- Co substituting for Ti at the (101) twin boundary in C54 TiSi2, areal solute density 1.24 atoms/nm², lattice parameters ordered a < b < c: RPBE (remark: not checked against measurements) segregation energy from the same sort of site in bulk TiSi2 (negative if bound) at the most stable site -0.11 eV